DFT results

[r²SCAN on r²SCAN+rVV10 geometries] bare (110)-oriented tungsten surface, surface W atom (bonded to H and 10 W; level with the adsorbate-free surface's top heavy atom; one of 2 alike) beside reacted Ti(NMe2)4 (split into C8H23N4Ti (on W) and H (on W)), at a coverage of 0.88/nm² (remark: other products may be lower): ground-state Bader charge of W = 0.07 e, Bader charge of W with the core hole (hole charge included) = -0.52 e